First-principles data

[one-shot HSE06 on r²SCAN+rVV10 orbitals and geometries] unsupported 8-cation-layer ZrO2 (110) slab cleaved from the monoclinic P21/c phase, after adsorption of 1 H2O per 39 Å² on each of the two surfaces (remark: the same calculation in r2SCAN+rVV10 missed its lab check): surface energy (mean of both faces, relative to the crystal and free H2O at 0 K) = 0.7 J/m², energy change from the bare film (per H2O taken up, negative if favorable) = -1.667 eV
[HSE06 on r²SCAN+rVV10 geometries] unsupported 6-cation-layer HfO2 (100) slab cleaved from the monoclinic P21/c phase, -1.5% equibiaxial strain, adsorbate-free (remark: not checked against measurements): surface energy (mean of both faces, relative to the equally strained crystal) = 1.9 J/m², energy relative to the bulk monoclinic (P21/c) phase without strain = 537.4 meV per cation, energy of the equally strained crystal that it was cut from relative to the bulk monoclinic (P21/c) phase without strain = 23.9 meV per cation, magnitude of the difference between its faces' vacuum levels = 0.00 eV